First-principles data

p(2×2) asymmetric-dimer phase of bare Si(100), gain peak (mostly the antisymmetric deformation of CH3 bonded to N; the 2nd highest in wavenumber of 3 such) in the infrared difference spectrum (after less before, reacting groups only, field normal to the surface, 20 cm-1 line width) of the step Hf(NEtMe)4 → Hf(NEtMe)3* + NEtMe*, 1.2 nm² supercell | r²SCAN+rVV10 (remark: not checked against measurements; this method's intensities are noisy on Si and Ge, and weak ones by twofold or more; the product may have lower forms) | IR intensity gained per cell (single-line equivalent at equal height) 9.4 km/mol
amorphous SiO2 with 4.1 OH per nm², gain peak (mostly the bend of OH bonded to Si) in the infrared difference spectrum (after less before, reacting groups only, field normal to the surface, 20 cm-1 line width) of the step O-H* + Hf(NEtMe)4 → O-Hf(NEtMe)3* + HNEtMe, 1.5 nm² cell | r²SCAN+rVV10 (remark: not checked against measurements; one small patch, and a learned potential made the glass; the product may have lower forms) | IR intensity gained per cell (single-line equivalent at equal height) 17 km/mol
β-Si$_{3}$N$_{4}$(0001) with 6.0 NH$_{2}$/nm² and 6.0 NH/nm², gain peak (mostly the C-H stretch of CH3 bonded to N; the higher in wavenumber of 2 such) in the infrared difference spectrum (after less before, reacting groups only, field normal to the surface, 20 cm-1 line width) of the step N-H* + Hf(NMe2)4 → N-Hf(NMe2)3* + HNMe2, 1.5 nm² supercell | r²SCAN+rVV10 (remark: not checked against measurements; the product may have lower forms) | IR intensity gained per cell (single-line equivalent at equal height) 15 km/mol